crystal & symmetry & functional & average volume per atom [Å^3/atom] \\
\hline
orthorhombic Os-Au compound OsAu$_{5}$ & Cmmm, orthorhombic & DFT-PBEsol & 16 \\